DFT results

Q: What does mBEEF give for Sb_i⁰ in BaIrSbO6 in P312 (27-atom host supercell)?
A: The calculated widest band gap in the vicinity of the Fermi level is 1.363 eV and the calculated HOMO-LUMO energy gap ΔEHL is 0.152 eV.

Task: estimate the DFT-LDA result for Al_i⁰ in La2Ir3PdAl4 in P-4m2 (40-atom host supercell).
Answer: N(E) within ~0.4 eV of EF 0.624 states/eV per atom

Experimentally, AgCl (Fm-3m) has an electron affinity of 3 eV.
Task: estimate the r²SCAN result for the AgCl(11-20) surface in R3m (4.2 Å thick film).
Answer: electron affinity χ 3.80 eV

Task: estimate the MEAM (force field) result for Cr8Ni in C2/m.
Answer: volume 11.8 Å³ per atom

Q: What does r²SCAN+SOC give for Ti_Ta⁰ in TiTaSi in P31m (27-atom host supercell)?
A: The N(E) within ~0.4 eV of EF is 0.709 states/eV per atom.

Q: What does HSE give for Ru5AuGa6 in Immm (remark: doubtful: it includes the strain energy of another functional's geometry)?
A: The formation enthalpy is -0.47 eV atom⁻¹.

Q: What does TASK give for Cu_Pt in Mg6PtGa2 in P-62m (16.7% Cu-doped)?
A: The N(E) within ~0.4 eV of EF is 0.309 states/eV per atom.

Q: What does rVV10+U give for SrCaMo2O8 in I-4?
A: The volume is 14.0 Å³ per atom.

Task: estimate the PBEsol+DMFT result for V_O⁰ (site 2 of 4) in Sr3Zr2RuO9 in P4/mmm (30-atom host supercell).
Answer: largest long-lived d-shell local moment in the paramagnetic state 0.623 μ_B and largest instantaneous d-shell magnetic moment 1.349 μ_B

Task: estimate the MACE-MPA-0 (machine-learned potential) result for a neutral Hf-on-Ga antisite in Hf4GaSnN2 in P-6m2 (32-atom cell, from the pure elements).
Answer: ΔEf 1.24 eV

Task: estimate the DFT-LDA result for a sheet of TiCl2.
Answer: electron affinity χ 3.51 eV

Q: What does r²SCAN give for MnFe2Ga in Fm-3m (remark: not the ground state)?
A: The net magnetic moment μ is 1.62 μB per atom.

Task: estimate the TM result for BaC2 in C2/c.
Answer: calculated widest band gap in the vicinity of the Fermi level 2.032 eV and calculated HOMO-LUMO energy gap ΔEHL 2.032 eV

Task: estimate the HSE result for ZrPbO4 in I41md.
Answer: volume 13.3 Å³ per atom

Q: What does r²SCAN+D4 give for Ga_Zn in Ag2ZnI4 in Pmn21 (1 in every 4 substituted)?
A: The calculated HOMO-LUMO energy gap ΔEHL is 0.458 eV.

Q: What does MACE-MPA-0 (machine-learned potential) give for Bi substituting for Te (next to 4 Pb and 2 Sn) in Pb3SnSe2Te2 in P1 (1 in 8)?
A: The energy of substitution is 1.20 eV.